Calculated properties

4H-SiC, Be atom occupying a Si lattice site, 4H polytype, hexagonal (h) Si site, charge -2, no free-carrier scattering, 1e20 defects/cm³, averaged over directions; HSE06 (partly with r2SCAN force constants) + T-matrix and Boltzmann transport (remark: the same calculation in r2SCAN missed its lab check on dopants that give free carriers; the defect's scattering is probably a little low; the change in the bonds probably reaches beyond the atoms calculated); lattice thermal conductivity at 300 K with defect scattering from force-constant changes only: 347 W/m·K
Ge-I, Rh substitutional, charge -1, no free-carrier scattering, 1e20 defects/cm³; HSE06 (partly with r2SCAN force constants) + T-matrix and Boltzmann transport (remark: the same calculation in r2SCAN missed its lab check on dopants that give free carriers; rough, as its electronic state depends on the k-points; rough, as an atom is too loosely held to be harmonic; the force constants are rough); κ_L (300 K, defect mass perturbation only): 62.4 W/m·K; lattice thermal conductivity at 300 K with defect scattering from force-constant changes only: 21.9 W/m·K
ZnInGaO4 (space group R3m), As on Zn's site, ordered model, charge +1, no free-carrier scattering, 1e20 defects/cm³; r2SCAN + T-matrix and Boltzmann transport (remark: this method missed its lab check on dopants that give free carriers; the defect's scattering is probably a little low; the real, disordered material conducts heat much less well); phonon thermal conductivity normal to the c-axis at 300 K: 19.0 W/m·K; phonon thermal conductivity parallel to the c-axis at T = 300 K: 14.6 W/m·K
beta-Si3N4 (space group P63/m), Sb atom occupying a Si lattice site, charge -1, Sb relaxed off the site, like an interstitial beside a vacancy, no free-carrier scattering, 1e20 defects/cm³, averaged over directions; PBEsol (partly with r2SCAN force constants) + T-matrix and Boltzmann transport (remark: the same calculation in r2SCAN missed its lab check on dopants that give free carriers; this method makes the pure crystal's conductivity far too high); κ_L (300 K, defect mass perturbation only): 71.9 W/m·K
wurtzite AlN (space group P63mc), Cd on Al's site, charge -1, no free-carrier scattering, 1e20 defects/cm³; PBEsol (partly with r2SCAN force constants) + T-matrix and Boltzmann transport (remark: the same calculation in r2SCAN missed its lab check on dopants that give free carriers; the defect's scattering is probably a little low; from a small supercell, whose images affect the defect strongly); phonon thermal conductivity normal to the c-axis at 300 K: 121 W/m·K; phonon thermal conductivity parallel to the c-axis at T = 300 K: 121 W/m·K
monoclinic HfO2 (space group P21/c), Zr on Hf's site, neutral, 1e20 defects/cm³, averaged over directions; r2SCAN + T-matrix and Boltzmann transport (remark: this method missed its lab check; the host's anharmonic force constants fit less well than usual); κ_L (300 K, defect mass perturbation only): 12.6 W/m·K; lattice thermal conductivity at 300 K with defect scattering from force-constant changes only: 13.0 W/m·K
cubic BAs (space group F-43m); HSE06 (partly with r2SCAN force constants) + Boltzmann transport (3- and 4-phonon and isotope scattering) (remark: only informally compared with measurements); lattice thermal conductivity κ_L at 300 K for a boundary mean free path of 20 nm: 25.3 W/m·K; lattice thermal conductivity κ_L at 300 K for a boundary mean free path of 100 nm: 114 W/m·K; lattice thermal conductivity κ_L at 300 K for a boundary mean free path of 1000 nm: 656 W/m·K
C (space group Fd-3m), interstitial As, charge +2, 1 unpaired electron, no free-carrier scattering; PBEsol (partly with r2SCAN force constants) + T-matrix and Boltzmann transport (remark: the same calculation in r2SCAN missed its lab check on dopants that give free carriers; leaves out scattering by the defect's spin or reorientation; rough, as it's largely extrapolated to long waves; from a small supercell, whose images affect the defect strongly); κ_lat(300 K) at a defect concentration of 1×10²¹ cm⁻³: 113 W/m·K